First-principles data

B$_{6}$P (space group R-3m) was studied in WC, where its calculated bandgap energy equals 2.36 eV. Experiment gives it a band gap of 3.3 eV (300 K, indirect).